Computed values

crystal, space group, case, functional, remark, result, expt.
cubic Ga2Mg, Fd-3m, "neutral V_Mg defect, 48-site supercell, μ_Ga at the Ga-rich limit", r²SCAN+SOC, -, ΔEf 0.40 eV, -
MgYCu4, F-43m, "Au substituting for Cu, 1 in 16", r²SCAN-L, -, N(E) within ~0.4 eV of EF 0.451 states/eV per atom, -
(1 0 0)-oriented tetragonal Co4TiGe6 surface, I-42m, slab thickness = 9.1 Å, r²SCAN+rVV10, -, work function Φ 4.56 eV, -
(1 0 0)-oriented tetragonal Ni3Ti surface, I4/mmm, slab thickness = 3.5 Å, AM05, doubtful: it includes the strain energy of another functional's geometry, surface energy per unit area 2.97 J m-2, -
orthorhombic ZnCuCsSe2, Cmme, "S_Se defect, dopant: S, 25%", GW (G0W0 from PBEsol), -, calculated largest gap near EF 3.021 eV; calculated HOMO-LUMO energy gap ΔEHL 3.021 eV, -
rhombohedral FeNaK3Cl6, R-3c, -, sX-LDA, -, maximum local spin moment 3.807 Bohr magnetons, -
orthorhombic GeSi7, Pmn21, "Sn_Ge defect, 1/4 substitution", DFT-HSE06, -, substitution energy E_sub 0.57 eV, -
(1 0 1)-oriented tetragonal Hf2Ge surface, I4/mcm, slab thickness = 8.2 Å, DFT-r2SCAN, -, average nearest-neighbour interatomic distance 2.748 Å; slab thickness between the outermost nuclei 6.648 Å; closest atom–atom distance 2.627 Å, -
orthorhombic GaAu2Sr5, Fmmm, "Cd_Ga defect, 1/4 substitution", HISS, -, N(E) within ~0.4 eV of EF 0.591 states/eV per atom, -
monoclinic TiZr3Cd8O16, P2, -, DFT-HSE06, doubtful: it includes the strain energy of another functional's geometry, enthalpy of mixing ΔH_mix from the P4322 end members Cd2TiO4 and Cd2ZrO4 3.749 meV per atom, -
monoclinic BiMnCuSe3, P21/m, -, DFT-PBEsol, not the ground state, maximum local spin moment 4.085 Bohr magnetons, -
(1 1 0)-oriented tetragonal RuMo8 surface, I4/mmm, slab thickness = 6.6 Å, PET-OMAD-S (machine-learned potential), -, surface energy per unit area 3.14 J m-2, -
Rb2LaBiSe4, P2/m, "Ge substituting for Bi, 1 in 4", TM, doubtful: it includes the strain energy of another functional's geometry, substitution energy E_sub 1.68 eV, -
cubic AuCo4Zr, F-43m, "Ir_Co defect, 1/16 substitution", PBEsol+DMFT, -, largest persistent d-electron local moment in the paramagnet 0.748 Bohr magnetons; largest instantaneous d-electron local moment 1.576 Bohr magnetons, -
BaSrMgTaO6, F-43m, "Zr substituting for Sr, 1 in 4", DFT-r2SCAN, -, substitution energy E_sub -4.20 eV, -
monoclinic ReTl2Br6, C2/m, "2D form, layer count 1", DFT-HSE06, not the ground state, conduction band minimum below the vacuum level 4.33 eV, -
LiBeAs, P63mc, "(11-20) surface, 5.8 Å film", MACE-MPA-0 (machine-learned potential), -, surface energy per unit area 0.72 J m-2, -
Cs2GeSeTe, P21/m, "(010) surface, 6.6 Å film", DFT-HSE06, -, ionisation energy 3.95 eV, -
Sr2Pt4AlSi3, C222, "Ba substituting for Sr, 1 in 6", DFT-PBEsol, -, substitution energy E_sub 0.53 eV, -
MoReS2Te2, P3m1, "Nb substituting for Re (site 1 of 2), 1 in 6", DFT (LDA), -, N(E) within ~0.4 eV of EF 0.410 states/eV per atom, -
rhombohedral CdO, R3m, "F_O defect (site 1 of 3), 1/12 substitution", DFT-HSE06, -, calculated largest gap near EF 0.773 eV; calculated HOMO-LUMO energy gap ΔEHL 0.000 eV, "undoped CdO (Fm-3m): optical gap = 2.1 eV (mostly optical gaps, may exceed electronic gap)"
(0 1 0)-oriented orthorhombic Ga2Zn2Au7 surface, Imm2, slab thickness = 18.5 Å, DFT-PBEsol, -, N(E) within ~0.2 eV of EF 0.281 states/eV per atom, -
LaMn2BSi2, P4/mmm, "neutral Si-on-Mn antisite, 24-atom cell, from the pure elements", SevenNet-0 (machine-learned potential), -, ΔEf 0.47 eV, -
(0 1 0)-oriented monoclinic Sn4Cu2Ni surface, C2/m, slab thickness = 8.2 Å, DFT-PBEsol, -, work function Φ 4.52 eV, -